rhombohedral K3Pu3SnS8 (R-3m); r²SCAN+rVV10; nearest neighbours (Sn–S): 2.65 Å; nearest neighbours (Pu–S): 2.78 Å; nearest neighbours (K–S): 3.18 Å
monoclinic K2Li2PaS4 (C2/m); DFT (r2SCAN); nearest neighbours (Li–S): 2.43 Å; nearest neighbours (Pa–S): 2.74 Å; nearest neighbours (K–S): 3.28 Å
orthorhombic RaSiN2 (Cmce); DFT (r2SCAN); nearest neighbours (Si–N): 1.73 Å; nearest neighbours (Ra–N): 2.91 Å
MnAl3 (I4/mmm); DFT (r2SCAN); nearest neighbours (Al–Al): 2.71 Å; nearest neighbours (Mn–Al): 2.71 Å
orthorhombic KAgPu2S4 (Cmcm); DFT (r2SCAN); nearest neighbours (Ag–S): 2.51 Å; nearest neighbours (Pu–S): 2.80 Å; nearest neighbours (K–S): 3.14 Å
hexagonal BaAgBi (P63/mmc); r²SCAN+rVV10; nearest neighbours (Ag–Bi): 2.86 Å; nearest neighbours (Ba–Ag): 3.67 Å
YAgAuZn (F-43m); DFT (r2SCAN); nearest neighbours (Ag–Au): 2.93 Å; nearest neighbours (Y–Au): 2.93 Å; nearest neighbours (Y–Zn): 2.93 Å
orthorhombic FrOCN (Ima2); DFT (r2SCAN); nearest neighbours (C–N): 1.19 Å; nearest neighbours (C–O): 1.22 Å; nearest neighbours (Fr–O): 3.31 Å